Computed values

Hf3S4Se2 (P3m1) by rev-vdW-DF2 -> lattice constant a 3.653 Å, lattice constant c 17.83 Å, density 6.621 g/cm³, mean distance to the nearest neighbour 2.572 Å
AlNbO4 (P-4m2), at 8 GPa by GGA-PBE -> lattice constant a 3.368 Å, lattice constant c 5.090 Å, density 5.287 g/cm³, mean distance to the nearest neighbour 1.897 Å, shortest distance from Al to its first shell of neighbours 1.895 Å, longest distance from Al to its first shell of neighbours 1.895 Å
monoclinic SnWSe4 (P2/m), at 1 GPa by rev-vdW-DF2 -> lattice constant a 5.703 Å, lattice constant b 3.564 Å, lattice constant c 6.903 Å, density 7.333 g/cm³, mean distance to the nearest neighbour 2.576 Å, shortest distance from W to its first shell of neighbours 2.507 Å
AlB2-type yttrium diboride (P6/mmm), +1.5% uniaxial strain along [1-100] by GGA-PBEsol -> lattice constant a 3.308 Å, lattice constant c 3.806 Å, density 5.131 g/cm³, mean distance to the nearest neighbour 2.155 Å, shortest distance from B to its first shell of neighbours 1.889 Å, longest distance from B to its first shell of neighbours 1.928 Å [experiment: unstrained YB2 (AlB2 type, P6/mmm): a = 3.3 Å, density 5.05 g/cm³ (calculated from the unit cell)]